BiInTe (Pnma) by r2SCAN+rVV10 => elongation of the equilibrium shape 1.06, flatness of the equilibrium shape 1.359, share of the equilibrium shape on its main form of face 46 %, mean surface energy of the equilibrium shape 0.48 J/m², formation energy of a 5 nm particle -0.167 eV per atom, sphericity of the equilibrium shape 0.91
V5Si3 (I4/mcm), (112) surface by r²SCAN => surface energy 2.59 J/m²